{"formula": "InGaZnO4 in the amorphous phase", "case": "O atom (bonded to 2 In and 2 Zn; 3.89 Å from the defect) at interstitial H (charge +1; as a hydroxyl; nearest metals Zn at 2.2 Å, In at 2.5 Å, In at 2.6 Å, Ga at 2.6 Å and In at 2.7 Å)", "xc": "LAK on r2SCAN geometries", "remark": "such values missed their lab check; a learned potential made the glass", "nuclear quadrupole coupling constant C_Q of ¹⁷O [MHz]": -1.58}